Task: estimate the r2SCAN result for AuIn4 (Ccce, #68).
Answer: average volume per atom 25 Å^3/atom

Q: What does PET-OMAD-S (machine-learned potential) give for Pt10PbSnSi2 (Pmmm, #47) (sheared by +5.4% between the [100] and [010] axes)?
A: The strain-induced change in total energy is 7.799 meV atom⁻¹ and the shear stress component is 2.991 GPa.

Task: estimate the PET-OMAD-S (machine-learned potential) result for ordered AlP0.5As0.25Sb0.25 (Pmm2, #25) (remark: without LO-TO splitting).
Answer: highest Γ-point phonon frequency 398 1/cm

Task: estimate the PBE result for LaAlO3 (I4/mcm, #140).
Answer: ε_s 30
When LaAlO3 (phase not stated) is measured, the static permittivity is 25.1.

Task: estimate the HSEsol result for PbHgS2 (R-3m, #166).
Answer: computed electronic band gap 0.7 eV

Task: estimate the PW91 result for Nb5Si3 (P63/mcm, #193).
Answer: electronic density of states near the Fermi level (within about 0.4 eV) 0.707 states/eV per atom

Q: What does PET-MAD-S 1.6 (machine-learned potential) give for Ti2PtPdSi4 (Pm) (-1% uniaxial strain along [010])?
A: The average volume per atom is 15 Å^3/atom.

Task: estimate the rVV10 result for Nb3RuCN2 (I4mm, #107).
Answer: computed electronic band gap 0.0 eV